Hg3ZnCl4 [P-1] by r2SCAN+D4 => formation energy -0.88 eV/atom
AsLiSr [Pnma] by r2SCAN+rVV10 => formation energy -1.22 eV/atom
AgO₈W₂Y [P1̄] by HSE06 => theoretical band gap 3.00 eV
K₆MgSi₈ [Pnnm] by HSE06 => theoretical least direct gap 2.01 eV
F₆LuRb₂Tl [Pc] by HSE06 => volume 21.1 Å³/atom
silver(I) iodate [Pnma] by r2SCAN => density 6.10 g/cm³, energy above competing phases 21 meV/atom, cohesive energy 2.83 eV/atom; vs measured: AgIO3 (orthorhombic, Pca21): density = 5.89 g/cm³
CrMnRbS₂ [Cmme] by r2SCAN => largest atomic moment 3.85 μB, magnetisation 0.00 T
As₄Si₃Te₃ [R3m] by r2SCAN+rVV10 => density 3.80 g/cm³, energy above competing phases 130 meV/atom, cohesive energy 3.38 eV/atom